DFT results

Crystal  Space group  Case  Functional  Remark  Result
*CHCCHCCH + *O → *CHCCHCC + *OH on Ir(100)  -  -  rev-vdW-DF2  this method missed its lab check  reaction barrier referenced to the separately adsorbed reactants 0.89 eV
ditantalum nitride (Ta2N)  P-31m  He at a vacancy trap on the N sublattice, most stable of the nonequivalent N vacancy sites, He neighboring 3 Ta  r²SCAN  rough, from a coarse k-mesh  defect relaxation volume 2.6 Å^3
beta-gallium oxide  C2/m  point defect Sb_{Ga}, q = +1, S = 1/2, 6-fold coordinated Ga site with a mean O–Ga distance of 2.00 Å, approximate Cs symmetry  PBEsol on HSE06 geometries  this charge is never the stable one  total spin population on the Ga atoms 0.11 electrons; total spin population on the O atoms 0.67 electrons; total spin population on the Sb atoms 0.23 electrons
Co(PF3)4–H bond-breaking step CoH(PF3)4* → Co(PF3)4* + H* on Si-terminated CoSi2(111) with 4.0 CH3 nm⁻² preadsorbed  -  1.49 nm² of surface per periodic cell  RPBE//rev-vdW-DF2  the saddle has no imaginary mode on a rigid slab  transition-state energy relative to the gas-phase reactant 1.29 eV; ΔΔE_TS (covered − clean, each vs. gas phase) -0.30 eV
gas-phase dissociation YH(OiPr)2 → Y(OiPr)2 + H  -  -  ωB97M-V//ωB97X-D3(BJ)  not checked against measurements  ΔE_diss(0 K) 3.03 eV
N vacancy with added O near the interface of Si3N4 on the polar faces of GaN  -  amorphous Si3N4 on GaN(0001) (Ga face), interface no. 1, 1.2 Å from the interface into the Si3N4  HSE06  one site in one model; shallow levels aren't counted  charge state stable throughout the band gap of GaN 1 e
nickel disilicide (NiSi2)  -  {100}-microfaceted close-packed step (A step) on the (111) surface, fluorite (C1) lattice, unreconstructed, monolayer-high step  LDA on rescaled PBEsol geometries  the same calculation in r2SCAN+rVV10 missed its lab check; not converged with the slab's thickness or the k-mesh  E_step/E_step(B) (energies per length, close-packed B step with a triangular microfacet) 1.95
HfO2  Pca21  C on O's site next to a vacancy of O, charge +3, spin 1/2, on the O site with 3 Hf at a mean 2.10 Å and the O site with 4 Hf at a mean 2.18 Å, about C1 symmetry, nucleus: Hf with 7 O at 2.03 to 2.26 Å, 4.72 Å from the atom with the most spin  HSE06  the electron may be partly the host's own  net unpaired spin inside the atomic Voronoi polyhedron 0.005 electrons; d-projected spin magnetization within the atom's PAW sphere 0.004 electrons
GaAlAs2 (P-4m2) with Be on 6.25% of the Ga sites (6.8×10²⁰ cm⁻³)  -  ordered alloy, periodic array of neutral dopants, at the undoped r2SCAN lattice, no spin-orbit coupling  r²SCAN  the same calculation in HSE06 missed its lab check  calculated ΔEg (undoped host, same hole density, jellium background) 0.013 eV; optical band gap widening (undoped host, same hole concentration, jellium background) 0.275 eV; m*h,opt of the undoped host at matched carrier density with jellium compensation 0.486 m_0; bare plasma frequency ωp of the pristine host at equal hole density in a uniform neutralising background 1.39 eV
bare Al(111)  -  band of the Al-Cl stretch of Cl bonded to Al and Mo (the higher in wavenumber of 2 such; 2 modes per cell) at the reacting site after the step MoCl4* → MoCl3* + Cl* (earlier: MoCl5 dissociates at its bond to Cl), 1.1 nm² cell  r²SCAN+rVV10  not checked against measurements; the product may have lower forms  per-cell infrared absorption intensity for light polarized normal to the surface 23 km/mol
MgO  Fm-3m  Na on Mg's site next to a vacancy of O, charge -1, atom: Mg with 5 O at 2.12 Å, 2.1 Å from the defect  r²SCAN ΔSCF  such values missed their lab check, which had only other elements; the frozen core may make Mg's shifts 10 to 20% too large  ΔBE(Mg 2p) vs. defect-free bulk -0.84 eV; initial-state contribution to the Mg 2p core-level shift relative to the perfect crystal -0.42 eV; final-state contribution to the Mg 2p core-level shift relative to the perfect crystal -0.42 eV
amorphous GaZnO_x (Ga/Zn = 1/1)  -  Zn atom (neighbours O at 1.92, 1.99 and 2.04 Å; nearest metal Ga at 2.54 Å; 1.7 Å from the defect) at an O vacancy with one H 2.5 Å away (charge 0; as H on metal; the missing O was bonded to 1 Ga and 2 Zn; the metals nearest to the vacant site are Ga at 1.6 Å, Zn at 1.7 Å, Zn at 2.3 Å, Ga at 3.2 Å and Ga at 3.4 Å)  r²SCAN  a learned potential made the glass; this form is never the stable one in HSE06  s-like net spin within the atom's PAW radius 0.080 electrons; p-projected spin density integrated over the atomic PAW sphere 0.073 electrons; local d spin magnetization in the PAW sphere 0.006 electrons
(101) surface of α-cristobalite SiO2 with 4.9 Q³ silanols per nm²  -  reaction Ga-O-H* + Zr(NMe2)4 → Ga-O-Zr(NMe2)3* + HNMe2 (next cycle's ligand exchange; following O-H* + GaMe3 → O-GaMe2* + CH4 and then O-GaMe2* + H2O → O-GaMe(OH)* + CH4 and then O-GaMe(OH)* + H2O → O-Ga(OH)2* + CH4; the grafted Ga is bonded to one O and one OH of the surface), calculated in a cell of 1.63 square nanometers  rev-vdW-DF2//r²SCAN+rVV10  r2SCAN+rVV10 missed its lab check on barriers; a lower path may exist; other bonds change too; the starting surface has a lower form  barrier height ΔE‡ referenced to the adsorbed reactant state 0.57 eV; barrier height measured from the separated reactants -1.65 eV; E(TS) − E(adsorbed products) 1.29 eV; effective activation barrier E_eff (maximum height of any state above any preceding state, desorption included) 1.71 eV
Si–O bond cleavage in SiF3-OSi(OH)3 (a cluster model of SiO2) by HF in aqueous solution  -  cluster-continuum, 1 added explicit waters, etchant at 1 M, addition–elimination via an adduct  ωB97M-V/SMD//B3LYP-D4  this method missed its lab check  ΔGRC relative to isolated reactants (T = 25 °C) 24.3 kJ mol⁻¹; ΔG‡(TS1) vs. separated reactants (Si–F formation + H transfer, 25 °C) 32.8 kJ mol⁻¹; free energy of intermediate 1 (adduct) at 25 °C with respect to the separated reactants 21.5 kJ mol⁻¹; ΔG(separated reactants → TS2) at 25 °C (H transfer) 25.7 kJ mol⁻¹; Gibbs free energy of the product complex relative to the separated reactants at 25 °C 29.3 kJ mol⁻¹
α-Al2O3  R-3c  Zn on Al's site next to interstitial H, net spin 2 μB at charge +2 and 1 μB at charge +1  HSE06  it has rearranged away from the named sites; one vibration describes it poorly; from an extrapolated curve; such values missed their lab check  Huang–Rhys S of the final charge state +2 after a vertical transition at the geometry of charge state +1 50
Ho-doped, O-deficient tetragonal Hf0.5Zr0.5O2 (P42/nmc) with Ho on 18.8% of cation sites and compensating vacancies on 4.69% of O sites  -  fully relaxed Hf13Zr13Ho6O61 supercell, one special quasi-random structure  r²SCAN+rVV10  this method missed its lab check; the polar phase is strongly distorted; a more distorted form of the stress-free polar phase is lower; the tetragonal cell is distorted, and is tetragonal only on average; nearer to cubic than to tetragonal  energy relative to the polar orthorhombic Pca2_1 phase -71.3 meV per formula unit
gas-phase ligand-exchange reaction RuF5 + AlI3 → RuF4I + AlFI2  -  -  r²SCAN-D4//ωB97X-D3(BJ)  not checked against measurements  298 K reaction enthalpy -141.5 kJ mol⁻¹
polar orthorhombic (Pca21) Hf0.5Zr0.5O2 with Y on 3.12% of the cation sites and P on 3.12% of the cation sites  -  stress-free, one quasi-random Hf15Zr15YPO64 cell, lowest unconstrained path found for polarization reversal in 32 formula units  HSE06 on r²SCAN+rVV10 geometries  -  calculated VBM–CBM gap (at the transition state) 5.44 eV
MgZnO2:Sb (space group Pmc2₁) with Sb substituting 6.25% of Mg, [Sb_Mg] = 1.3×10²¹ cm⁻³  -  ordered alloy host, neutral periodic dopants, undoped r2SCAN lattice kept, Wyckoff site symmetry m, no SOC  LAK on r²SCAN geometries  not checked against measurements; another form is close in energy, and other methods may prefer it; the mass is rough, as the band is strongly mixed  ratio of doped to pristine band group velocity at the Fermi level, with supercell folding corrected for 0.73
the gas-phase oxidative addition Rh(MeCp) + CH3CH2I → Rh(C2H5)(MeCp)I  -  -  collision theory for hard spheres 5 Å across  not checked against measurements; no saddle was found, and the real rate may be far lower; needs a change of spin, so may be far slower; another path, which needs no crossing of spins, may set the rate; may be far slower at low pressure; backside and radical paths weren't searched  decadic logarithm of an upper limit on the high-pressure rate constant k∞ (cm³ molecule⁻¹ s⁻¹) on the singlet potential energy surface at 100 °C -9.6; decadic logarithm of an upper limit on the high-pressure rate constant k∞ (cm³ molecule⁻¹ s⁻¹) on the singlet potential energy surface at 200 °C -9.6; decadic logarithm of an upper limit on the high-pressure rate constant k∞ (cm³ molecule⁻¹ s⁻¹) on the singlet potential energy surface at 300 °C -9.5; decadic logarithm of an upper limit on the high-pressure rate constant k∞ (cm³ molecule⁻¹ s⁻¹) on the singlet potential energy surface at 400 °C -9.5
the reaction Rh(cod)(Cp)* → Rh(Cp)* + cod* on Rh(211) precovered with 11.2 H per nm²  -  1.78 nm² cell, cod: 1,5-cyclooctadiene  r²SCAN+rVV10//rev-vdW-DF2  the same calculation in rev-vdW-DF2 missed its lab check on clean surfaces' barriers; an adsorbate's ring lies on the surface, and has nearly left its metal; DFT didn't follow the whole path; the slab's lower magnetic state isn't used  activation energy from the adsorbed reactant 1.77 eV
polar orthorhombic (Pca21) Hf0.5Zr0.5O2 with Al on 6.25% of the cation sites and Ta on 6.25% of the cation sites  -  (001) thin film, in-plane biaxial strain 0%, one Hf14Zr14Al2Ta2O64 quasirandom supercell, homogeneous ferroelectric switching along the polar/spacer layer-exchange path  HSE06 on r²SCAN+rVV10 geometries  not checked against measurements; may be too low, as this method's own top may lie elsewhere  activation barrier for ferroelectric switching 30.7 meV per formula unit
SiO2/Si0.75Ge0.25(110) strained to Si  -  O atom (bonded to 2 Si at 1.62 Å with an angle of 128°; 2.2 Å from the defect's centre; 5.3 Å into the amorphous SiO2 from the interface) at a Si dangling bond (backed by three O) with added Cl (charge 0; 4.6 Å into the amorphous SiO2 from the interface) in a stack  HSE06 ΔSCF  atoms' shifts narrowly missed their lab check; one small model of the interface  EB(O 1s, with defect) − EB(O 1s, same atom without defect) 0.20 eV
a shorted capacitor of wurtzite Zn0.67Mg0.33O (0001) between Mo(110) electrodes  -  8 cation planes thick, ordered alloy with zigzag chains of the rarer cation, bcc Mo strained to fit the film, single domain, at the interface that the polarization points away from  r²SCAN+rVV10  not checked against measurements; the electrode is strained by up to 5.3%; an interface reacted  areal number density of film O to electrode Mo contacts 23.3 per nm²; shortest O(film)–Mo(electrode) distance 2.07 Å; average O–Mo contact length (O in the film, Mo in the electrode) 2.21 Å; areal number density of film Zn to electrode Mo contacts 18.4 per nm²; shortest Zn(film)–Mo(electrode) distance 2.68 Å; average Zn–Mo contact length (Zn in the film, Mo in the electrode) 3.01 Å